Simulation summary

When Nb2SSeTe2 (P3m1) (P3m1 order with 31% unlike pairs) is calculated with MACE-MPA-0 (machine-learned potential) (remark: doubtful: it includes the strain energy of another functional's geometry), the energy per atom referenced to the P3m1-ordered phase with 8% unlike pairs is -0.235 meV/atom.